Simulation summary

When the etch step (*O)3SiF + CF4(g) → (*O)2SiF2 + *OCF3 (CF4 breaking the Si-O back bond) on amorphous SiO2 with 4.1 OH per nm² (at the Si that starts bonded to F at 1.58, O at 1.60, O at 1.61 and O at 1.63 Å, whose 1.63 Å bond breaks, 1.45 nm² cell) is calculated with r2SCAN+rVV10 (remark: not checked against measurements; one patch of a glass that a learned potential made; one site of one small amorphous model; the reference surface relaxed to a lower form; the surface is metastable, as it has a lower form), the initial-state adsorption energy Ead (negative for binding) is -0.36 eV and the relative energy of the product (separated reactants = 0) is -1.50 eV.